DFT results

- a single Cu adatom at an A step (with a square microfacet) of Ni(111): transition-state theory on r2SCAN+rVV10 with RPBE's prefactor (remark: this method missed its lab check on barriers; only a scale, as the barrier is under 3 kT) rate per path of hopping on the terrace (100 °C) 1.2e+11 s⁻¹, rate per path of hopping on the terrace (250 °C) 2.6e+11 s⁻¹, rate per path of hopping on the terrace (400 °C) 3.9e+11 s⁻¹
- a single Ta adatom on bare tetragonal W2N(001), of the β-Mo2N type: RPBE (remark: the same calculation in r2SCAN+rVV10 missed its lab check on metal adatoms; the adatom is metastable, as it's lower once it enters or rearranges the surface; the surface is metastable, as it has a lower form) adsorption energy from the free atom (negative if bound) -5.786 eV